DFT results

Q: What does dielectric-dependent PBE0 give for amorphous Ti0.6Mg0.4O1.6/4H-SiC (remark: a learned potential made the glass)?
A: The calculated insulator gap is 5.182 eV.

Task: estimate the dielectric-dependent PBE0 result for amorphous Hf0.8Ga0.2O1.9/4H-SiC (remark: a learned potential made the glass).
Answer: calculated insulator gap 5.719 eV